Calculated properties

Crystal  Symmetry  Case  Method  Remark  Result
gas-phase dissociative electron attachment e⁻ + W(O)Me → WO + CH3⁻  -  -  CCSD(T)//ωB97X-D3(BJ)  not checked against measurements; a ground state's spin is unsure  thermochemical threshold energy at 0 K 2.48 eV
gas-phase dissociative electron attachment e⁻ + TaCl3(OEt) → TaCl3 + OEt⁻  -  -  B2GP-PLYP-D3(BJ)//ωB97X-D3(BJ)  not checked against measurements; a ground state's spin is unsure  thermochemical threshold energy at 0 K 3.06 eV
clean GaN(11-20)  -  reaction Al (adatom) + Ga (top layer) → Al (top layer) + Ga (adatom) (an adatom's exchange into the top layer), 1.14 nm² cell  transition-state theory on r²SCAN+rVV10  not checked against measurements; its electronic state is in doubt  log10 of the rate constant of crossing the barrier in s⁻¹ (700 °C) 6.1; log10 of the rate constant of crossing the barrier in s⁻¹ (900 °C) 7.3; log10 of the rate constant of crossing the barrier in s⁻¹ (1100 °C) 8.1
Ru  P63/mmc  solute Si on the (0001) surface, unreconstructed, with the A step (close-packed, with a square microfacet), on the vicinal (01-19) surface with terraces 10.5 Å wide on average, between A and B steps in turn, one Si per 8.1 Å of step, with Si in place of a top-layer Ru atom at the step's foot  GGA-PBEsol  converged only to about 0.04 eV  change in the work function from the clean surface's -0.02 eV
cleavage of the Si–Si bond in the Si cluster model SiH(SiH3)2-SiH3 by NH3 in water  -  3 extra explicit H2O, [etchant] = 1 M, direct, adduct-free alternative to the lowest pathway found  PBE0-D3(BJ)/SMD//B3LYP-D4  this method missed its lab check; rough, as a constrained structure stands in for a saddle  Gibbs energy barrier at 25 °C (largest rise from the reactants or any minimum reached first) 155.4 kJ/mol
atomic C adsorbed on Al/Sc-terminated Al3Sc(111)  -  -  rev-vdW-DF2  an adsorbed atom has sunk below the surface  net Bader charge on the adsorbate -3.00 e; work function change on adsorption (one adsorbate per 1.16 nm²) -0.04 eV; highest harmonic wavenumber of the adsorbate 581 cm-1
beta-trisilicon tetranitride  P63/m, no. 176  iridium replacing silicon (Ir_Si)  r²SCAN  -  distance from the Ir atom to its nearest neighbour, N (charge -3) 1.86 Å; displacement of the Ir atom from the lattice site (charge -3) 0.93 Å; distance from the Ir atom to its nearest neighbour, N (charge -4) 1.96 Å; displacement of the Ir atom from the lattice site (charge -4) 0.93 Å; distance from the Ir atom to its nearest neighbour, N (charge -5) 2.05 Å; displacement of the Ir atom from the lattice site (charge -5) 0.85 Å
gaseous (diisopropylamino)silane (SiH3(NiPr2))  -  Si atom (bonded to 3 H and N), isolated molecule  PBEsol ΔSCF on r²SCAN+rVV10 geometries  -  core-level Si 2p3/2 binding energy (from the vacuum level, calibrated to one measured line) 106.38 eV; core-level Si 2p3/2 binding-energy shift (relative to Si bonded to 4 H in gaseous SiH4) -0.72 eV